compound  symmetry  method  density of states within about 0.4 eV of the Fermi level [states/eV per atom]  spin polarisation near the Fermi level [%]  largest spin moment on one atom [μB]
Hf₃VS₂Se₆  P3m1, #156  r²SCAN+D3(BJ)  0.240  66.93  1.477